Simulation summary

MgMnF4 (space group C2/c) | r2SCAN+U | d ln M/d ln V: 0.03 | modulus of hydrostatic compression: 83.0 GPa
C12H14CoF2N2O8 (space group No. 12) | r2SCAN+rVV10 | calculated direct band gap: 1.73 eV
Zn12In (space group I4/mmm) | r²SCAN | interband contribution to ε2 at 0.5 eV: 177 | interband contribution to ε2 at 0.75 eV: 105 | interband contribution to ε2 at 1 eV: 59 | interband contribution to ε2 at 1.25 eV: 63 | interband contribution to ε2 at 1.5 eV: 44 | interband contribution to ε2 at 2 eV: 18
Li4Sm3TbTe8 (space group No. 166) | r2SCAN+rVV10 shifted to the HSE06 gap | n⊥c (λ = 589 nm): 3.35 | refractive index along the c axis at 589 nm: 3.09
Ca5Au2Sn (space group I4/mcm) | r²SCAN | partial DOS of Ca 3d states at EF per eV and Ca atom: 0.38 | partial DOS of Au 5d states at EF per eV and Au atom: 0.031 | partial DOS of Sn 5s states at EF per eV and Sn atom: 0.024 | partial DOS of Sn 5p states at EF per eV and Sn atom: 0.66
PdCuAu2 (space group No. 123) | r²SCAN | interband contribution to ε2 at 3 eV: 9.3 | interband contribution to ε2 at 5 eV: 5.0
NiIr3 (space group No. 12) | r²SCAN | volume-normalised absorption cross-section of a small spherical particle in water over 400–700 nm: 7.9 μm²/μm³ | volume-normalised absorption cross-section of a small spherical particle in water over 700–1350 nm: 1.8 μm²/μm³
NiSeO3 (space group No. 12) | r2SCAN+U+rVV10 | electron effective mass along a direction 7° from [10−1]: 0.99 m0 | electron effective mass along a direction 9° from [101]: 2.7 m0 | electron m* (∥ b): 3.0 m0